First-principles data

Ru₂Y₄Zn in R-3m
functional: DFT (r2SCAN)
ratio of absorption cross-section to particle volume for a small sphere suspended in water at wavelengths of 400 to 700 nm: 18 μm²/μm³
ratio of absorption cross-section to particle volume for a small sphere suspended in water at wavelengths of 700 to 1350 nm: 5.7 μm²/μm³

AuCuPd₂ in P4/mmm
functional: DFT (r2SCAN)
ratio of absorption cross-section to particle volume for a small sphere suspended in water at wavelengths of 400 to 700 nm: 21 μm²/μm³
ratio of absorption cross-section to particle volume for a small sphere suspended in water at wavelengths of 700 to 1350 nm: 4.8 μm²/μm³

Cu3Au-type Pt₃Ti
functional: DFT (r2SCAN)
ratio of absorption cross-section to particle volume for a small sphere suspended in water at wavelengths of 400 to 700 nm: 5.8 μm²/μm³
ratio of absorption cross-section to particle volume for a small sphere suspended in water at wavelengths of 700 to 1350 nm: 2.4 μm²/μm³

AuHfZn in P-62m
functional: DFT (r2SCAN)
ratio of absorption cross-section to particle volume for a small sphere suspended in water at wavelengths of 400 to 700 nm: 14 μm²/μm³
ratio of absorption cross-section to particle volume for a small sphere suspended in water at wavelengths of 700 to 1350 nm: 3.8 μm²/μm³

MoNb₃Ta₄ in P4/mmm
functional: DFT (r2SCAN)
ratio of absorption cross-section to particle volume for a small sphere suspended in water at wavelengths of 400 to 700 nm: 14 μm²/μm³
ratio of absorption cross-section to particle volume for a small sphere suspended in water at wavelengths of 700 to 1350 nm: 4.9 μm²/μm³

Al₄Ba₂Ge₃In in P-4m2
functional: DFT (r2SCAN)
ratio of absorption cross-section to particle volume for a small sphere suspended in water at wavelengths of 400 to 700 nm: 12 μm²/μm³
ratio of absorption cross-section to particle volume for a small sphere suspended in water at wavelengths of 700 to 1350 nm: 4.7 μm²/μm³

Fe₂MnSi in Fm-3m
functional: DFT (r2SCAN)
ratio of absorption cross-section to particle volume for a small sphere suspended in water at wavelengths of 400 to 700 nm: 8.2 μm²/μm³
ratio of absorption cross-section to particle volume for a small sphere suspended in water at wavelengths of 700 to 1350 nm: 4.7 μm²/μm³

CrRh in Cmmm
functional: DFT (r2SCAN)
ratio of absorption cross-section to particle volume for a small sphere suspended in water at wavelengths of 400 to 700 nm: 9.9 μm²/μm³
ratio of absorption cross-section to particle volume for a small sphere suspended in water at wavelengths of 700 to 1350 nm: 3.4 μm²/μm³

Cu3Ag2Al8 in Cmmm
functional: DFT (r2SCAN)
ratio of absorption cross-section to particle volume for a small sphere suspended in water at wavelengths of 400 to 700 nm: 8.7 μm²/μm³
ratio of absorption cross-section to particle volume for a small sphere suspended in water at wavelengths of 700 to 1350 nm: 7.3 μm²/μm³

AlBaGaSr in Amm2
functional: DFT (r2SCAN)
ratio of absorption cross-section to particle volume for a small sphere suspended in water at wavelengths of 400 to 700 nm: 22 μm²/μm³
ratio of absorption cross-section to particle volume for a small sphere suspended in water at wavelengths of 700 to 1350 nm: 8.2 μm²/μm³

Ga₂NTa₃ in P4₁32
functional: DFT (r2SCAN)
ratio of absorption cross-section to particle volume for a small sphere suspended in water at wavelengths of 400 to 700 nm: 12 μm²/μm³
ratio of absorption cross-section to particle volume for a small sphere suspended in water at wavelengths of 700 to 1350 nm: 4.9 μm²/μm³

Ti4V2Si3C3 in C2/c
functional: DFT (r2SCAN)
ratio of absorption cross-section to particle volume for a small sphere suspended in water at wavelengths of 400 to 700 nm: 12 μm²/μm³
ratio of absorption cross-section to particle volume for a small sphere suspended in water at wavelengths of 700 to 1350 nm: 6.6 μm²/μm³

N₆Sc₃TiZr₂ in C2/m
functional: DFT (r2SCAN)
ratio of absorption cross-section to particle volume for a small sphere suspended in water at wavelengths of 400 to 700 nm: 34 μm²/μm³
ratio of absorption cross-section to particle volume for a small sphere suspended in water at wavelengths of 700 to 1350 nm: 8.0 μm²/μm³

B₂C₂Pr in P4/mbm
functional: DFT (r2SCAN)
ratio of absorption cross-section to particle volume for a small sphere suspended in water at wavelengths of 400 to 700 nm: 21 μm²/μm³
ratio of absorption cross-section to particle volume for a small sphere suspended in water at wavelengths of 700 to 1350 nm: 19 μm²/μm³

CuNi₅Zn₃ in P-62m
functional: DFT (r2SCAN)
ratio of absorption cross-section to particle volume for a small sphere suspended in water at wavelengths of 400 to 700 nm: 22 μm²/μm³
ratio of absorption cross-section to particle volume for a small sphere suspended in water at wavelengths of 700 to 1350 nm: 4.7 μm²/μm³

AlCo₄S₈ in F-43m
functional: DFT (r2SCAN)
ratio of absorption cross-section to particle volume for a small sphere suspended in water at wavelengths of 400 to 700 nm: 15 μm²/μm³
ratio of absorption cross-section to particle volume for a small sphere suspended in water at wavelengths of 700 to 1350 nm: 2.4 μm²/μm³

Al₆PtY in P4/mmm
functional: DFT (r2SCAN)
ratio of absorption cross-section to particle volume for a small sphere suspended in water at wavelengths of 400 to 700 nm: 12 μm²/μm³
ratio of absorption cross-section to particle volume for a small sphere suspended in water at wavelengths of 700 to 1350 nm: 4.4 μm²/μm³

Mn₂Ru in Fd-3m
functional: DFT (r2SCAN)
ratio of absorption cross-section to particle volume for a small sphere suspended in water at wavelengths of 400 to 700 nm: 9.4 μm²/μm³
ratio of absorption cross-section to particle volume for a small sphere suspended in water at wavelengths of 700 to 1350 nm: 3.6 μm²/μm³

Hf2ZrNi in P4/mmm
functional: DFT (r2SCAN)
ratio of absorption cross-section to particle volume for a small sphere suspended in water at wavelengths of 400 to 700 nm: 17 μm²/μm³
ratio of absorption cross-section to particle volume for a small sphere suspended in water at wavelengths of 700 to 1350 nm: 3.9 μm²/μm³

Ag₂Ca in Cmcm
functional: DFT (r2SCAN)
ratio of absorption cross-section to particle volume for a small sphere suspended in water at wavelengths of 400 to 700 nm: 46 μm²/μm³
ratio of absorption cross-section to particle volume for a small sphere suspended in water at wavelengths of 700 to 1350 nm: 3.9 μm²/μm³

Cu₂LaMg₂Sn₂ in R-3m
functional: DFT (r2SCAN)
ratio of absorption cross-section to particle volume for a small sphere suspended in water at wavelengths of 400 to 700 nm: 11 μm²/μm³
ratio of absorption cross-section to particle volume for a small sphere suspended in water at wavelengths of 700 to 1350 nm: 5.1 μm²/μm³

Nb₅PtTa₂ in I4/mmm
functional: DFT (r2SCAN)
ratio of absorption cross-section to particle volume for a small sphere suspended in water at wavelengths of 400 to 700 nm: 13 μm²/μm³
ratio of absorption cross-section to particle volume for a small sphere suspended in water at wavelengths of 700 to 1350 nm: 3.0 μm²/μm³

Y2PtCuGa4 in Amm2
functional: DFT (r2SCAN)
ratio of absorption cross-section to particle volume for a small sphere suspended in water at wavelengths of 400 to 700 nm: 14 μm²/μm³
ratio of absorption cross-section to particle volume for a small sphere suspended in water at wavelengths of 700 to 1350 nm: 4.3 μm²/μm³

N₆Ta₂Y₃ in I4/mmm
functional: DFT (r2SCAN)
ratio of absorption cross-section to particle volume for a small sphere suspended in water at wavelengths of 400 to 700 nm: 3.9 μm²/μm³
ratio of absorption cross-section to particle volume for a small sphere suspended in water at wavelengths of 700 to 1350 nm: 14 μm²/μm³

Ge₂Ni₄Sc₃Si₂ in Immm
functional: DFT (r2SCAN)
ratio of absorption cross-section to particle volume for a small sphere suspended in water at wavelengths of 400 to 700 nm: 15 μm²/μm³
ratio of absorption cross-section to particle volume for a small sphere suspended in water at wavelengths of 700 to 1350 nm: 4.5 μm²/μm³

Ba₂Ga₂InSb₄ in C2/m
functional: r²SCAN+rVV10
ratio of absorption cross-section to particle volume for a small sphere suspended in water at wavelengths of 400 to 700 nm: 13 μm²/μm³
ratio of absorption cross-section to particle volume for a small sphere suspended in water at wavelengths of 700 to 1350 nm: 6.2 μm²/μm³

Cu₃GeO₄ in I-42m
functional: r²SCAN+U
ratio of absorption cross-section to particle volume for a small sphere suspended in water at wavelengths of 400 to 700 nm: 6.8 μm²/μm³
ratio of absorption cross-section to particle volume for a small sphere suspended in water at wavelengths of 700 to 1350 nm: 12 μm²/μm³

Mo₃V₅ in P4/mmm
functional: DFT (r2SCAN)
ratio of absorption cross-section to particle volume for a small sphere suspended in water at wavelengths of 400 to 700 nm: 11 μm²/μm³
ratio of absorption cross-section to particle volume for a small sphere suspended in water at wavelengths of 700 to 1350 nm: 4.0 μm²/μm³

Mg2Ir2P in P4/mbm
functional: DFT (r2SCAN)
ratio of absorption cross-section to particle volume for a small sphere suspended in water at wavelengths of 400 to 700 nm: 18 μm²/μm³
ratio of absorption cross-section to particle volume for a small sphere suspended in water at wavelengths of 700 to 1350 nm: 8.3 μm²/μm³

Cu₃O₄Si in I-42m
functional: DFT (r2SCAN)
ratio of absorption cross-section to particle volume for a small sphere suspended in water at wavelengths of 400 to 700 nm: 4.9 μm²/μm³
ratio of absorption cross-section to particle volume for a small sphere suspended in water at wavelengths of 700 to 1350 nm: 12 μm²/μm³

AgAuMg₆ in P-6m2
functional: DFT (r2SCAN)
ratio of absorption cross-section to particle volume for a small sphere suspended in water at wavelengths of 400 to 700 nm: 12 μm²/μm³
ratio of absorption cross-section to particle volume for a small sphere suspended in water at wavelengths of 700 to 1350 nm: 2.2 μm²/μm³

Ti7Al in Fm-3m
functional: DFT (r2SCAN)
ratio of absorption cross-section to particle volume for a small sphere suspended in water at wavelengths of 400 to 700 nm: 15 μm²/μm³
ratio of absorption cross-section to particle volume for a small sphere suspended in water at wavelengths of 700 to 1350 nm: 5.3 μm²/μm³